Task: estimate the r²SCAN+rVV10 with HSE06 band edges result for F on Se's site in beta-InSe [P63/mmc] (remark: further charges may be stable).
Answer: zero-phonon line (ZPL) for hole capture at q = -1 0.79 eV, reorganization energy for hole capture by the q = -1 defect 0.36 eV, mean phonon energy Eph for capture of a hole by the -1 charge state 16 meV, Huang–Rhys factor (lower bound) for hole capture in the -1 charge state 23.5, ΔEb (classical, nonradiative hole capture, q = -1) 0.13 eV and PL peak position for radiative hole capture by the -1 charge state 0.43 eV

Q: What does r2SCAN give for an electron trapped by its own lattice distortion in ordered Hf₀.₂₅Ti₀.₇₅O₂ [P1̄, No. 2]?
A: The EST is 0.32 eV, the trap level below the conduction band edge is 0.87 eV and the lattice distortion energy is 0.55 eV.